Computed values

Q: What does DFT-r2SCAN give for Y6AgIn (I4/mmm)?
A: The plasma frequency is 1.93 eV, the rms Fermi velocity is 2.71 ×10⁵ m/s, the resistivity times mean free path is 39.6 ×10⁻¹⁶ Ω m², the lowest plasma frequency is 0.66 eV, the highest plasma frequency is 2.32 eV and the resistivity times mean free path along best axis is 27.7 ×10⁻¹⁶ Ω m².

Task: estimate the DFT-r2SCAN result for Ti6InSb (Amm2).
Answer: plasma frequency 1.55 eV, rms Fermi velocity 1.71 ×10⁵ m/s, resistivity times mean free path 37.4 ×10⁻¹⁶ Ω m², lowest plasma frequency 1.14 eV, highest plasma frequency 1.80 eV and resistivity times mean free path along best axis 27.7 ×10⁻¹⁶ Ω m²

Task: estimate the DFT-r2SCAN result for cubic ordered Mo$_3$Ge$_{0.5}$Si$_{0.5}$ (Pm$\bar{3}$).
Answer: plasma frequency 5.64 eV, rms Fermi velocity 6.30 ×10⁵ m/s and resistivity times mean free path 9.93 ×10⁻¹⁶ Ω m²

Q: What does r2SCAN+rVV10 give for Mg2ZrN2 (P-3m1)?
A: The plasma frequency is 4.01 eV, the rms Fermi velocity is 6.01 ×10⁵ m/s, the resistivity times mean free path is 20.7 ×10⁻¹⁶ Ω m², the lowest plasma frequency is 1.96 eV, the highest plasma frequency is 4.71 eV and the resistivity times mean free path along best axis is 15.7 ×10⁻¹⁶ Ω m².

Q: What does DFT-r2SCAN give for tetragonal Ca$_2$Rh$_4$PdSb$_3$ (P$\bar{4}$m2)?
A: The plasma frequency is 3.06 eV, the rms Fermi velocity is 3.32 ×10⁵ m/s, the resistivity times mean free path is 19.1 ×10⁻¹⁶ Ω m², the lowest plasma frequency is 2.63 eV, the highest plasma frequency is 3.26 eV and the resistivity times mean free path along best axis is 16.9 ×10⁻¹⁶ Ω m².

Q: What does DFT-r2SCAN give for tetragonal NbPd$_6$Al (P4/mmm)?
A: The plasma frequency is 2.47 eV, the rms Fermi velocity is 4.10 ×10⁵ m/s, the resistivity times mean free path is 37.9 ×10⁻¹⁶ Ω m², the lowest plasma frequency is 2.38 eV, the highest plasma frequency is 2.51 eV and the resistivity times mean free path along best axis is 37.1 ×10⁻¹⁶ Ω m².

Q: What does DFT-r2SCAN give for monoclinic LaCoGa (C2/m)?
A: The plasma frequency is 2.25 eV, the rms Fermi velocity is 2.59 ×10⁵ m/s, the resistivity times mean free path is 27.9 ×10⁻¹⁶ Ω m², the lowest plasma frequency is 2.02 eV, the highest plasma frequency is 2.55 eV and the resistivity times mean free path along best axis is 24.3 ×10⁻¹⁶ Ω m².

Q: What does DFT-r2SCAN give for Y6Ni2In (Immm)?
A: The plasma frequency is 1.58 eV, the rms Fermi velocity is 1.72 ×10⁵ m/s, the resistivity times mean free path is 37.7 ×10⁻¹⁶ Ω m², the lowest plasma frequency is 1.42 eV, the highest plasma frequency is 1.78 eV and the resistivity times mean free path along best axis is 30.4 ×10⁻¹⁶ Ω m².